RhTa (space group #123) by PET-OMat-S (machine-learned potential) (remark: without LO-TO splitting) => highest optical phonon frequency at Γ 180 cm^-1
GeSeTe, 2D sheet, under an in-plane biaxial strain of +0.5% by DFT (r2SCAN) (remark: without LO-TO splitting) => highest optical phonon frequency at Γ 244 cm^-1